First-principles data

When HfRh2Au in Fm-3m is calculated with DFT (r2SCAN), the density is 14.98 g/cm³, the energy above competing phases is 163 meV/atom, the cohesive energy is 5.76 eV/atom and the states at Fermi level is 1.00 per eV per atom.

We ran r2SCAN+rVV10 on Y₃ZrO₆ in R3̄, rhombohedral and found that its density is 5.25 g/cm³, its energy above competing phases is 90 meV/atom and its cohesive energy is 7.34 eV/atom.

When ScAsTe in P4/nmm is calculated with r2SCANh, the density is 6.17 g/cm³ and the energy above competing phases is 96 meV/atom.

We ran r2SCAN+U on Ni₂Ge₃O₈ in C2/m, monoclinic and found that its density is 5.79 g/cm³ and its energy above competing phases is 78 meV/atom.

When Cu₁₆Fe₉Si₇Se₃₂ in C2, monoclinic is calculated with DFT (r2SCAN), the density is 5.23 g/cm³, the cohesive energy is 3.77 eV/atom and the states at Fermi level is 0.249 per eV per atom.

When ZrTe₈Se₇O₃₂ in P1, triclinic (NSP calculation) is calculated with r2SCANh, the density is 4.68 g/cm³.

When Nd₂BiN in P4/nmm, tetragonal is calculated with r2SCAN+rVV10, the density is 8.21 g/cm³, the energy above competing phases is 10 meV/atom and the states at Fermi level is 0.12 per eV per atom.

We ran DFT (r2SCAN) on Nb₃AlC in Pm3̄m, cubic and found that its density is 6.68 g/cm³, its energy above competing phases is 298 meV/atom, its cohesive energy is 6.33 eV/atom and its states at Fermi level is 1.15 per eV per atom.